GW (G₀W₀@PBEsol) gives CuPt-ordered Ga0.5Al0.5As (R3m) a theoretical VBM–CBM gap of 1.70 eV.

WC gives Sn3Si5 (Pm) a theoretical VBM–CBM gap of 0.00 eV.